crystal; symmetry; case; functional; result
WMoS2Se2; P-6m2; -3% biaxial strain parallel to (0001); PBE+D3(BJ); "lattice constant a 3.115 Å; lattice constant c 12.59 Å; density 7.875 g/cm³; mean distance to the nearest neighbour 2.451 Å; shortest distance from S to its first shell of neighbours 2.400 Å; longest distance from S to its first shell of neighbours 2.400 Å"
BaHfInGe2; Cmmm; -; GGA-PBE; "lattice constant a 11.22 Å; lattice constant b 11.58 Å; lattice constant c 3.949 Å; density 7.457 g/cm³; mean distance to the nearest neighbour 2.845 Å"